First-principles data

[rev-vdW-DF2//r2SCAN+rVV10] Cu(111) with its terrace covered by 1.1 H per nm², etch step *Cu + *H → CuH(g) (the Cu is an adatom, and takes H from the terrace), surface unit cell of 0.88 nm² (remark: not checked against measurements): E_rxn to the isolated products = 2.32 eV
[ωB97M-V//r2SCAN+rVV10] H-covered AlN(0001) surface, reaction GaCH3(g) + H* → GaH(CH3)* (insertion in a surface bond) at a surface Al atom, H adatoms at 0.75 per surface atom, 1.00 nm² cell (remark: not checked against measurements; other bonds change too): overall reaction energy, from the separated reactants to the product = -2.60 eV
[rev-vdW-DF2] the reaction SiH3I* → SiH3* + I* on Si-terminated C54-TiSi2(111) precovered with 15.4 Si per nm², 1.36 nm² cell (remark: not checked against measurements; the surface itself rearranges; the layer rearranges into a lower form than its reference; the layer is metastable): reaction energy with each species adsorbed separately = -1.58 eV
[r2SCAN+rVV10] amorphous Si3N4 surface with 4.3 NH2 nm⁻² and 4.3 NH nm⁻², reaction toluidine → C7H8N* + H* (by N-H scission, opening one of the surface's Si-N bonds; toluidine = p-toluidine), 1.16 nm² surface unit cell (remark: not checked against measurements; its edge-sharing tetrahedra may be unusually reactive; one patch of a glass that a learned potential made; the slab has a lower form): energy change of reaction from isolated reactants to adsorbed products = -1.27 eV
[r2SCAN+rVV10//rev-vdW-DF2] the reaction Al(N(CH3)2)I2* → AlI2* + N(CH3)2* on Al-terminated γ-TiAl(110) (remark: this method puts whole depositions too far uphill; the slab's lower magnetic state isn't used): reaction energy with each species adsorbed separately = 0.29 eV
[r2SCAN+rVV10//rev-vdW-DF2] decomposition of surface-bound AlH3Cl to surface-bound AlH3 and chlorine adatom on Ir(111) (remark: this method puts whole depositions too far uphill; a bond is so stretched that an adsorbate may be little more than its pieces): reaction energy with each species adsorbed separately = 1.10 eV
[rev-vdW-DF2] Ru(CH3CH(CH2)CH3)F4* → Ru(CH3C(CH2)CH3)F4* + H* on the Al-terminated RuAl(100) surface (remark: this method puts whole depositions too far uphill): reaction energy with each species adsorbed separately = -0.27 eV
[PBE0-D3(BJ) on r2SCAN+rVV10 geometries] Al2O3 (amorphous), reaction Al-O + NH3 → Al-NH2 + H-O of one molecule with one Al-O bond, lowest value found among bonds of this type (remark: the same calculation in r2SCAN+rVV10 missed its lab check on reaction energies; a learned potential made the glass; the search is unsure in glasses with a metal; the attacked bond doesn't fully break): reaction energy ΔE referenced to the isolated molecule and the bare glass, negative if favorable = -0.45 eV
[RPBE//rev-vdW-DF2] the reaction CH2CO* → CH2C* + O* on Mo(110) (remark: not checked against measurements): reaction energy with each species adsorbed separately = -1.49 eV
[RPBE//r2SCAN+rVV10] TiN(111) surface with a full O monolayer at bulk-continuation N sites, one in three O present as O-H, reaction O-H* + HfCp(OMe)3 → O-Hf(C5H5)(OMe)2* + MeOH (with further changes of bonds; HfCp(OMe)3 = (cyclopentadienyl)trimethoxohafnium), 0.93 nm² surface unit cell (remark: not checked against measurements): energy change of reaction from isolated reactants to adsorbed products = 0.59 eV
[RPBE//rev-vdW-DF2] the reaction SiCl3F* → SiCl2F* + Cl* on Si-terminated IrSi(011) (axes b < a < c) (remark: not checked against measurements): reaction energy with each species adsorbed separately = -1.34 eV
[r2SCAN+rVV10//rev-vdW-DF2] the reaction Ta(CH3OH)(CH3O)(NH)* → Ta(CH3O)(NH)* + CH3OH* on N-terminated ε-TaN(10-11) (remark: this method puts whole depositions too far uphill): reaction energy with each species adsorbed separately = -0.38 eV
[r2SCAN+rVV10//rev-vdW-DF2] elementary step *SiIOC(CH3)(CHC(CH3)(O)) → *SiOC(CH3)(CHC(CH3)(O)) + *I on the Si termination of PtSi(011) (cell axes b < a < c) (remark: not checked against measurements): reaction energy with each species adsorbed separately = 0.03 eV
[RPBE//r2SCAN+rVV10] silicon (100) surface in the 2×1 reconstruction with one iodine atom at each end of every dimer, etch step (*Si)2(*SiI)SiI + I2(g) → (*Si)(*SiI)SiI2 + *SiI (I2 breaking the Si-Si back bond), 1.18 nm² supercell (remark: not checked against measurements; a ligand bridges two atoms, which the equation doesn't show; includes the strain of a crowded layer): energy of the product state with respect to the non-interacting reactants = 3.97 eV
[HSE06-D3(BJ)//r2SCAN+rVV10] rebonded SB-stepped Si(001)-2×1 surface (otherwise bare), reaction CH3* + H* → CH4(g) (recombinative desorption) at the two atoms of the upper terrace's last dimer (Ge-CH3 and Ge-H), surface cell area 4.73 nm² (remark: not checked against measurements; a structure isn't fully relaxed; other bonds change too; the steps were kept buckled, though a level form with spins is lower in some methods; the surface rearranged as it relaxed): reaction energy ΔE_r to the isolated products = 0.90 eV, ΔE_rxn (adsorbed products, before desorption) = 0.70 eV, desorption energy of the gaseous product = 0.20 eV
[optB88-vdW//rev-vdW-DF2] AlH(CH3)Cl* → AlHCl* + CH3* on Al/Ni-terminated NiAl(110) (remark: this method puts whole depositions too far uphill): reaction energy with each species adsorbed separately = 0.76 eV
[rev-vdW-DF2] elementary step N2O* → N2* + O* on CO-covered Ru(0001) with 7.9 preadsorbed CO per nm², 1.02 nm² surface supercell (remark: not checked against measurements): reaction energy with each species adsorbed separately = -2.83 eV
[optB88-vdW//r2SCAN+rVV10] amorphous WO3 with 4.1 OH/nm² (model of the native oxide on W), reaction O-H* + Ru(EtCp)2 → O-Ru(EtCp)* + EtCpH (Ru(EtCp)2 = bis(ethylcyclopentadienyl)ruthenium) at a full inhibitor layer of trimethoxy(propyl)silane (bound by Si(nPr)(OMe)3 + H* → SiC5H13O2* + CH4O; 2.0 per nm²), 1.46 nm² surface unit cell (remark: not checked against measurements; a surface atom is drawn up, over an unknown barrier; one patch of a glass that a learned potential made): energy change of reaction from isolated reactants to adsorbed products = 1.84 eV, reaction energy from the separated reactants to the separated products = 2.00 eV
[RPBE//rev-vdW-DF2] cleavage of chlorine from surface-bound SiHCl, with SiH and Cl both staying adsorbed, on tetragonal MoSi2(112) terminated by silicon (remark: not checked against measurements; the surface itself rearranges): reaction energy with each species adsorbed separately = -0.37 eV
[RPBE//rev-vdW-DF2] Ta(CH3CH(CH2)CH3)Cl4* → TaCl4* + CH3CH(CH2)CH3* on the Al-terminated Al3Ta(110) surface (remark: this method puts whole depositions too far uphill; the program warned about an electronic state): reaction energy with each species adsorbed separately = -0.99 eV
[r2SCAN+rVV10//rev-vdW-DF2] cleavage of the bond between Al and N(CH3)2 in CpAl(N(CH3)2)2* yielding CpAl(N(CH3)2)* + N(CH3)2* on the Al/Sc-terminated Al3Sc(111) slab (remark: this method puts whole depositions too far uphill): reaction energy with each species adsorbed separately = -0.18 eV
[PBE0-D3(BJ) on r2SCAN+rVV10 geometries] amorphous TiO2, reaction Ti-O + HF → Ti-F + H-O of one molecule with one Ti-O bond, at one 1.79 Å bond picked for a low product, with the attacked Ti bonded to 5 O, and the leaving O to 2 Ti at an angle of 138° to the bond (remark: the same calculation in r2SCAN+rVV10 missed its lab check on reaction energies; a learned potential made the glass; other bonds change too; the search is unsure in glasses with a metal; the attacked bond doesn't fully break): reaction energy ΔE referenced to the isolated molecule and the bare glass, negative if favorable = -1.25 eV
[r2SCAN+rVV10//rev-vdW-DF2] CH3C(CH2)N* → CH3CN* + CH2* on Ni/Si-terminated NiSi(111) (remark: not checked against measurements): reaction energy with each species adsorbed separately = 0.00 eV
[optB88-vdW//rev-vdW-DF2] the reaction Al(CH2CHCH2)(N(CH3)2)* → Al(CH2CHCH2)* + N(CH3)2* on Al/Rh-terminated RhAl(110) (remark: this method puts whole depositions too far uphill): reaction energy with each species adsorbed separately = 0.70 eV